{"formula": "NaLiY2Se4", "sg": "C2/m", "case": "neutral Y self-interstitial, supercell of 32 atoms", "xc": "DFT-PBEsol", "largest host-atom relaxation distance [Å]": 3.618}
{"formula": "ordered BeSe0.5S0.5", "sg": "P-4m2", "xc": "DFT-PBE", "one-third of the trace of the high-frequency dielectric tensor": 5.650, "long-wavelength refractive index n∞ averaged over polarisation directions": 2.377, "signed birefringence (nε − nω)": 0.000}
{"formula": "NaLiMg2F6", "sg": "Amm2", "xc": "PBEsol+D3(BJ)", "remark": "doubtful: it includes the strain energy of another functional's geometry", "energy relative to the composition-weighted average of NaMgF3 and LiMgF3 in their Cmcm forms [meV atom⁻¹]": 6.716}
{"formula": "LiAg2Au", "sg": "Fmmm", "xc": "DFT (LDA)", "average distance from Au to its 12 nearest neighbors [Å]": 2.793}
{"formula": "CaHfS3", "sg": "Pnma", "xc": "MACE-MPA-0 (machine-learned potential)", "mean atomic volume [Å3/atom]": 22}
{"formula": "ordered Hf0.5Zr0.5N", "sg": "P4/mmm", "case": "(110) facet, 9.1 Å thick film", "xc": "DFT-PBE", "DOS within ~0.2 eV of EF [states/eV per atom]": 0.434}
{"formula": "ordered TiSi0.75Ge0.25", "sg": "Fmmm", "case": "neutral missing Ge atom, supercell of 32 atoms", "xc": "DFT-PBEsol", "DOS within ~0.4 eV of EF [states/eV per atom]": 0.693}
{"formula": "SnPtTe4", "sg": "P2/m", "case": "neutral Sn on the Pt site, 24 atoms per supercell, pure elements as reference", "xc": "optB88-vdW", "ΔEf [eV]": 0.7}
{"formula": "WSeTe", "sg": "P6_3mc", "case": "freestanding sheet, 1 ML", "xc": "rev-vdW-DF2", "remark": "doubtful", "electron affinity χ [eV]": 4.1}
{"formula": "Na3LiAgCl3Br2", "sg": "Imm2", "xc": "DFT-PBEsol", "heat of formation [eV atom⁻¹]": -1.5}
{"formula": "GaAl2InO6", "sg": "Pm", "xc": "PBE+D3(BJ)", "remark": "doubtful: it includes the strain energy of another functional's geometry", "heat of formation [eV atom⁻¹]": -2.3}
{"formula": "Mo3Ag2", "sg": "C2/m", "case": "(100) surface, 6.8 Å film", "xc": "DFT (LDA)", "remark": "doubtful: it includes the strain energy of another functional's geometry", "γ_surf [J m⁻²]": 3.0}
{"formula": "zinc-blende GaN", "sg": "F-43m", "case": "(110) surface, 9.5 Å film", "xc": "PBE0@PBE", "computed smallest direct gap [eV]": 3.642, "experiment": "bulk GaN (sphalerite, F-43m): band gap = 3.27 eV"}
{"formula": "Ti2VSnS4Se4", "case": "freestanding sheet", "xc": "DFT-PBE", "maximum site-projected spin moment [Bohr magnetons]": 1.057}
{"formula": "SiGe2N4", "sg": "Imma", "xc": "DFT-PBEsol", "mean atomic volume [Å3/atom]": 9}
{"formula": "PtPdTe2Se2", "sg": "Pm", "case": "I incorporated on the Te sublattice (next to 2 Pd and 1 Pt), 1/8 substitution", "xc": "DFT-r2SCAN", "remark": "doubtful", "average distance from the dopant site to its 3 nearest neighbors [Å]": 2.708}